Computed values

DFT-PBE gives Mg2Zn (C2/c) a shortest interatomic distance d_min of 2.918 angstrom. LAK predicts that a two-dimensional crystal of Bi4Te3S3 has a VBM depth below vacuum of 5.7 eV. DFT (LDA) gives a (010)-oriented HfZrO4 surface (P21/m) (film 7.1 angstroms in thickness) an E_vac − E_CBM of 2.6 eV. DFT-PBEsol gives P at the S position in CuS2 (Pa-3) (1 in every 16 substituted) a N(E) within ~0.4 eV of E_F of 0.480 states/eV per atom. DFT-PBEsol predicts that a neutral Hf vacancy (6-fold site) in Hf3Si2 (P4/mbm) (30-atom host supercell) has a N(E) within ~0.4 eV of E_F of 0.651 states/eV per atom. DFT-PBE gives a (11-20)-oriented CdSiN2 surface (R3m) (film 7.8 angstroms in thickness) an E_vac − E_CBM of 4.6 eV. DFT-PBEsol gives a neutral H interstitial in Nb (Im-3m) (32-atom cell) a N(E) within ~0.4 eV of E_F of 1.271 states/eV per atom. DFT-PBEsol predicts that L21 CrFe2Al has a N(E) within ~0.2 eV of E_F of 1.005 states/eV per atom, an avg. Fermi velocity v_F of 1.282 10⁵ m/s, an electron spin polarization in an energy window around E_F of 81.59 % and a maximum local spin moment of 0.952 μB. revTPSS gives a (110) slab of ZnSe (thickness ~10 Å, O replacing the outermost Se atoms) a calculated direct gap E_g,dir of 0.596 eV. PET-OMAD-S (machine-learned potential) predicts that a (010)-oriented InGa2As3 surface (Cmc21) (film 10.6 angstroms in thickness) has a surface energy per unit area of 0.5 J/m^2. DFT (LDA) gives a neutral Se vacancy (site 4 of 4) in TaNbW2Se8 (Pmm2) (24-atom cell, chemical potentials of the pure elements) (remark: doubtful: it includes the strain energy of another functional's geometry) a defect formation energy of 3.8 eV. DFT-r2SCAN gives a two-dimensional crystal of WMoTe4 (Pmn21) (number of layers: 3) a calculated electronic band gap of 0.0 eV.